Crystal & Symmetry & System & Functional & Remark & Result \\
\hline
gallium zinc oxide (amorphous, 1 Ga per 2 Zn) & - & O atom (bonded to 1 Ga and 3 Zn; 2.87 Å from the defect) at an O vacancy holding one H (charge +1; as H on metal; the missing O was bonded to 1 Ga and 3 Zn; nearest metals Ga at 1.8 Å, Zn at 2.0 Å, Zn at 2.3 Å, Zn at 3.1 Å and Ga at 3.4 Å) & LAK on r2SCAN geometries & such values missed their lab check; a learned potential made the glass; includes a lasting rearrangement of the glass & quadrupole coupling C_Q of ¹⁷O -2.80 MHz \\
monoclinic As2Se3 & P21/c & Ag on As's site, on the 4e site with 3 Se neighbours at a mean 2.42 Å & DD-RSH-CAM & - & distance from the Ag atom to its nearest neighbour, Se (charge +2) 2.63 Å; displacement of the Ag atom from the lattice site (charge +2) 2.05 Å; distance from the Ag atom to its nearest neighbour, Se (charge 0) 2.64 Å; displacement of the Ag atom from the lattice site (charge 0) 1.12 Å; distance from the Ag atom to its nearest neighbour, Se (charge -2) 2.60 Å; displacement of the Ag atom from the lattice site (charge -2) 0.15 Å \\
monoclinic hafnium oxide & - & O vacancy next to an interstitial H atom, on O bonded to 3 Hf at 2.08 Å on average, magnetization 1 μB per cell at charge +2 and 0 μB per cell at charge +1, not the lowest-energy form at charge +1 & HISS & one charge is never the lowest (negative U); the pair isn't bound at some charges; such values missed their lab check & emission width at 0 K (electron capture at charge +2) 0.48 eV \\
gas-phase conversion of Nb(CH$_3$)$_3$Cl$_2$ to Nb(HCOO)(CH$_3$)$_2$Cl$_2$ via protonolysis by HCOOH with release of CH$_4$ & - & - & PBE0-D3(BJ)//ωB97X-D3(BJ) & the same calculation in ωB97M-V missed its lab check on activation energies & activation enthalpy at 298 K (from separated reactants, singlet path) 7.4 kJ/mol \\
exchange reaction HfHI$_3$(g) + BH$_3$(g) → HfH$_2$I$_2$(g) + BH$_2$I(g) & - & - & collision-limit rate theory on ωB97M-V//ωB97X-D3(BJ) & not checked against measurements; no saddle was found, and the real rate may be far lower; the pair may be trapped as a complex & log10 of an upper bound on the reaction probability per collision (100 °C, high-pressure limit) -15.9; log10 of an upper bound on the reaction probability per collision (200 °C, high-pressure limit) -12.2; log10 of an upper bound on the reaction probability per collision (300 °C, high-pressure limit) -9.8; log10 of an upper bound on the reaction probability per collision (400 °C, high-pressure limit) -8.1 \\
hexagonal lanthanum oxide & No. 164 & Ti incorporated on the La sublattice, charge 0, spin 1/2, about Cs symmetry, nucleus: La with 7 O at 2.37 to 2.79 Å, 3.95 Å from the atom with the most spin, mean of 2 alike & HSE06 & hardly checked against measurements for such a metal; the isotropic part lacks core polarization & isotropic ¹³⁹La hyperfine coupling a -2.60 MHz; axial ¹³⁹La hyperfine coupling b (A∥ = a + 2b) 0.22 MHz \\
H$_2$O* dissociation to OH* and H* on the Ir(211) surface with 1.6 preadsorbed EtCp ligands per nm² & - & periodic surface cell of 1.82 square nanometres & rev-vdW-DF2 & not checked against measurements & reaction energy (each species adsorbed separately) -0.75 eV \\
reaction Rh(C2H4)2(acac)* + H* → Rh(C2H4)2* + Hacac* on Rh(100) & - & Hacac: acetylacetone (enol), acac: acetylacetonate & rev-vdW-DF2 & this method puts whole depositions too far uphill & reaction energy (each species adsorbed separately) -0.76 eV \\
Si dangling bond (backed by two Si and one O) with added O near the interface of HfSiO4 on Si(001) & - & at a depth of 0.6 Å in Si, measured from interface 2 between its lower (001) face and HfSiO$_4$ & r2SCAN & one site in one model; the site was built around H, so may be tight; a lower structure may be missing; the passivant also bonds to other atoms; includes a wider rearrangement of the stack; not checked against measurements & passivation reaction energy (negative if exothermic) exchanging atoms with O2 molecules (Fermi level at mid-gap of Si) -5.06 eV; passivation reaction energy (negative if exothermic) from H2O, releasing H2 (Fermi level at mid-gap of Si) -2.57 eV \\
amorphous InGaZnO4 with 6.9 OH per nm² & - & band of the bend of OH bonded to Ga (the higher in wavenumber of 2 such; one mode per cell) at the reacting site before the step O-H* + WF6 → O-WF5* + HF, 1.2 nm² cell & PBEsol & not checked against measurements; one small patch, and a learned potential made the glass & infrared intensity (per cell, field normal to the surface) 20 km/mol \\
surface reaction SiH$_3$N(CH$_3$)$_2$* → SiH$_2$N(CH$_3$)$_2$* + H* on silicon-terminated CoSi$_2$(111) precovered with 0.7 iPr-dad/nm² & - & 1.49 nm² cell, iPr-dad: 1,4-diisopropyl-1,4-diazabutadiene & r2SCAN+rVV10//rev-vdW-DF2 & the same calculation in rev-vdW-DF2 missed its lab check on clean surfaces' barriers; it may split as it lands; the saddle is mainly another motion than the bond's breaking & activation barrier from the adsorbed reactant 0.52 eV \\
indium zinc oxide (amorphous, 5 In per 1 Zn) & - & O atom (bonded to 3 In and 1 Zn; 2.71 Å from the defect) at an O vacancy holding one H (charge +1; as H on metal; the missing O was bonded to 3 In; nearest metals In at 2.0 Å, In at 2.3 Å, In at 2.3 Å, Zn at 3.0 Å and In at 3.4 Å) & HSE06 on r2SCAN geometries & such values missed their lab check; a learned potential made the glass & quadrupole coupling C_Q of ¹⁷O -1.09 MHz \\
Ru2Al3 & I4/mmm & Zr on Al's site, the lowest of the inequivalent sites & r2SCAN & - & Bader charge of Zr 1.60 e; magnetic moment of Zr 0 μB; relaxation volume 8.9 Å³; shortest Zr-Ru distance 2.71 Å; shortest Zr-Al distance 2.85 Å \\
α-quartz SiO2(0001) with 9.7 geminal silanols per nm² & - & etch step (*O)SiF3 + SF4(g) → *OSF3 + SiF4(g) (SF4 breaking the last Si-O back bond; once the site has reacted with 1 HF), 1.44 nm² cell & rev-vdW-DF2//r2SCAN+rVV10 & not checked against measurements & adsorption energy before reaction (negative if bound) -0.27 eV; reaction energy (from the separated reactants to the separated products) 0.41 eV; reaction energy (from the separated reactants to the separated products, at the best site found) -0.18 eV; reaction energy (from the separated reactants to the adsorbed products, before desorption) 0.32 eV \\
amorphous Ta$_{50}$Si$_{20}$N$_{30}$ with one added Ru atom & - & relaxed from the largest voids, site-averaged & PBEsol on r2SCAN geometries & not checked against measurements; a learned potential made the glass & solution energy (against bulk Ru) -0.15 eV \\
2H-molybdenum disulfide & - & C incorporated on the S sublattice next to Se incorporated on the S sublattice, 2H polytype, at the measured lattice, charge 0, atom: Se with 3 Mo at 2.55 Å, 1 C at 2.63 Å and 6 S at 3.22 Å, part of the defect & HSE06 ΔSCF on r2SCAN geometries & such values missed their lab check, which had only other elements & core-level Se 3d binding-energy shift (relative to Se on S's site at charge 0) 0.03 eV \\